mBEEF run on (110) InGaBi₂ surface in C2/m, 12.8 Å slab (remark: doubtful) finished: density of states within about 0.2 eV of the Fermi energy = 0.391 states/eV per atom
r2SCAN meta-GGA run on CaRuB in P4/nmm finished: density of states within about 0.2 eV of the Fermi energy = 0.520 states/eV per atom
mBEEF run on Mg2PdAl in P63/mmc, (0001) surface, 12.9 Å film (remark: doubtful) finished: density of states within about 0.2 eV of the Fermi energy = 0.331 states/eV per atom
r2SCAN+rVV10 run on (110) ZrCuGa surface in F4̄3m, 10.5 Å slab finished: density of states within about 0.2 eV of the Fermi energy = 0.492 states/eV per atom
HSE06+D3(BJ) run on NiSeS in R-3m, sheet, 2 layers finished: density of states within about 0.2 eV of the Fermi energy = 0.378 states/eV per atom
DFT-LDA run on (110) HfZrMoIr surface in F4̄3m, 6.9 Å slab finished: density of states within about 0.2 eV of the Fermi energy = 1.188 states/eV per atom
sX-LDA run on (110) Ca₂MgAu surface in P4/mmm, 10.2 Å slab (remark: doubtful) finished: density of states within about 0.2 eV of the Fermi energy = 0.721 states/eV per atom
GGA-PBEsol run on Y₃Au₂Zn₃, thin film exposing the (010) face, slab thickness of about 10 Å, indexed in the ordered cell, Y atoms nearest the surface replaced with Gd finished: density of states within about 0.2 eV of the Fermi energy = 1.028 states/eV per atom, DOS spin polarization near EF = -10.05 %, largest local magnetic moment (spin contribution) = 6.992 Bohr magnetons
rev-vdW-DF2 run on Fe₂Ir₅Ni₂, thin film exposing the (001) face, with a thickness of about 11 Å, orientation given in the ordered crystal's own axes (remark: not the ground state) finished: density of states within about 0.2 eV of the Fermi energy = 1.256 states/eV per atom, DOS spin polarization near EF = -0.25 %, largest local magnetic moment (spin contribution) = 2.770 Bohr magnetons
GGA-PBEsol run on VMo₂, thin film exposing the (010) face, film thickness ~11 Å, {110}-oriented with respect to the parent cubic axes finished: density of states within about 0.2 eV of the Fermi energy = 0.872 states/eV per atom
r2SCAN meta-GGA run on SrCa₂Au₃ in P4/mmm finished: density of states within about 0.2 eV of the Fermi energy = 0.649 states/eV per atom
r2SCAN+SOC run on (101̄0) Sc₄Ru₃Ga surface in R3̄m, 5.2 Å slab finished: density of states within about 0.2 eV of the Fermi energy = 0.574 states/eV per atom